Q: What does r²SCAN+D3(BJ) give for C38H40Cl6N6O2S2 [P-1] (at 2 GPa) (remark: doubtful: the cell isn't fully relaxed)?
A: The harmonic average of the effective mass of holes over crystal directions is 0.804 m_0.

Task: estimate the PET-OMat-S (machine-learned potential) result for MgMnZn [P4/nmm] (remark: doubtful: it relaxed to a cell whose proportions differ from the given one's by over 8%).
Answer: lowest ω_opt(Γ) (< 0 if imaginary) 91.31 cm^-1

Q: What does PBEsol+DMFT give for Ni2Ru [P2/m]?
A: The highest long-lived on-site d-electron moment in the paramagnetic (PM) phase is 0.266 Bohr magnetons, the maximum short-time (τ = 0) d-shell moment is 1.573 Bohr magnetons and the quasiparticle mass enhancement factor m*/mb is 1.624.

Q: What does rVV10 give for C5H5FIN [P21/m] (at 3 GPa) (remark: doubtful)?
A: The harmonic average of the effective mass of holes over crystal directions is 1.446 m_0.

Q: What does rVV10 give for C8H9FN2O3 [P-1] (remark: doubtful)?
A: The electron effective mass is 3.89 m_0.

Task: estimate the DFT (r2SCAN) result for Pt5PdCo6 [Immm] (+1.6% biaxial strain in the (001) plane).
Answer: DOS within ~0.4 eV of EF 0.813 states/eV per atom, near-EF spin polarization -61.81 %, largest local spin magnetic moment μ_spin 2.207 Bohr magnetons and average in-plane stress (tensile positive) 1.392 GPa

Task: estimate the hybrid DFT (HSE06) result for Nb [Im-3m] (-2% uniaxial strain along [001]).
Answer: DOS within ~0.2 eV of EF 1.256 states/eV per atom and mean Fermi speed 6.656 10⁵ m/s

Task: estimate the SCAN0 result for CrO [P4_2/mmc].
Answer: largest local spin magnetic moment μ_spin 3.505 Bohr magnetons